First-principles data

formula	space group	method	remark	result
rhombohedral Ga3Al4P6Sb	R3m, rhombohedral	GGA-PBEsol	without LO-TO splitting	highest optical phonon frequency at Γ 451 cm-1
tetragonal MgCd2HgTe4	I-42m, tetragonal	r²SCAN	-	CBM effective mass 0.11 m0